{"formula": "MgPb₄S₃Se₂", "sg": "I4/mmm, tetragonal", "xc": "rev-vdW-DF2", "effective mass of electrons [mₑ]": 0.18}
{"formula": "KNiO₆I", "sg": "P312, trigonal", "case": "-1.2% uniaxial strain along [0001]", "xc": "vdW-DF-C09", "effective mass of electrons [mₑ]": 2.56}
{"formula": "Cd₅BeS₃Te₃", "sg": "Cm, monoclinic", "xc": "DFT-PBEsol", "effective mass of electrons [mₑ]": 0.11}
{"formula": "C₄H₁₀Se", "sg": "P2₁, monoclinic", "xc": "mTASK", "effective mass of electrons [mₑ]": 1.88}
{"formula": "GaSb2Se", "sg": "C2/m", "xc": "DFT-r2SCAN", "effective mass of electrons [mₑ]": 0.45}
{"formula": "Ba2TlSbO6", "sg": "R-3", "xc": "DFT-HSE06", "effective mass of electrons [mₑ]": 0.25}
{"formula": "Ba₂Sr₂SnS₅", "sg": "P1, triclinic", "case": "P1 order with 56% unlike pairs", "xc": "DFT-r2SCAN", "remark": "doubtful", "effective mass of electrons [mₑ]": 0.46}
{"formula": "Mg₂AlSbN₄", "sg": "Pmn2₁, orthorhombic", "xc": "DFT-r2SCAN", "effective mass of electrons [mₑ]": 0.25}
{"formula": "XeC₂O₄F₂", "sg": "C2/m, monoclinic", "xc": "SCAN+rVV10", "effective mass of electrons [mₑ]": 1.95}
{"formula": "CdPb3Se2Te2", "sg": "R3m", "xc": "DFT-r2SCAN", "remark": "doubtful", "effective mass of electrons [mₑ]": 0.21}
{"formula": "Al₇AsSb₆", "sg": "I4̄m2, tetragonal", "xc": "DFT-r2SCAN", "effective mass of electrons [mₑ]": 0.25}
{"formula": "N", "sg": "P63/mmc", "case": "+2% biaxial strain in the (0001) plane", "xc": "DFT (LDA)", "effective mass of electrons [mₑ]": 1.56}
{"formula": "SeO₂Cl₂", "sg": "Fdd2, orthorhombic", "case": "at 4 GPa", "xc": "GLLB-SC", "effective mass of electrons [mₑ]": 0.70}
{"formula": "SrBiPO6", "sg": "P312", "xc": "revTPSS", "effective mass of electrons [mₑ]": 0.46}
{"formula": "C₅H₅NTe₃", "sg": "P1̄, triclinic", "xc": "r2SCAN+D3(BJ)", "effective mass of electrons [mₑ]": 1.11}
{"formula": "ilmenite-type magnesium metagermanate", "case": "+1% uniaxial strain along [0001]", "xc": "r2SCAN+rVV10", "effective mass of electrons [mₑ]": 0.35}